Computed values

When a surface Si atom (bonded to 3 Si, and to C of the adsorbate; 0.4 Å below the adsorbate-free surface's top heavy atom) beside intact adsorbed COS on bare Si(100), with buckled dimers (p(2×2)) (coverage 0.85 per nm²) is calculated with r²SCAN ΔSCF on r²SCAN+rVV10 geometries (remark: its lab check passed, but had no case like this; partly dissociated, with a bond stretched by over 18%), the Si 2p3/2 XPS peak position on a binding-energy scale zeroed at the adsorbate-free surface's vacuum level and calibrated with one measured line is 104.51 eV, the binding energy offset of the silicon 2p3/2 photoemission peak from the substrate's own peak is 0.26 eV, the initial-state part of BE(Si 2p3/2) − BE(substrate Si 2p3/2) is 0.13 eV and the relaxation contribution to the Si 2p3/2 chemical shift with respect to the substrate peak is 0.13 eV.